Calculated properties

RbZr3C2O2 [P3m1], wavelength: 633, thickness: 10; DFT (PBEsol); b* component in CIE L*a*b* color space: 2; chroma in the L*a*b* color space: 16; solar-weighted absorptance of a planar surface: 60 %; light transmittance τv of a layer of thickness 10 nm under daylight illumination: 60 %; width of the hyperbolic energy window: 0.91 eV; 633 nm reflectivity contrast between light polarizations: 12 points